DFT results

Cu₃CS₄ (I4̄2m) was studied in PET-OMat-S (machine-learned potential) (remark: without LO-TO splitting), where its highest zone-center phonon frequency equals 592 cm-1. Within DSH, copper(I) dicyanamide (Cmcm) is found to have a computed band gap of 5.31 eV. PbSnBeMgAs₄ (C2) was studied in SOGGA11-X, where its computed band gap equals 2.25 eV. Al₅CoRh₄ (P4/mmm) was studied in r2SCAN+rVV10, where its formation energy equals -1.03 eV/atom.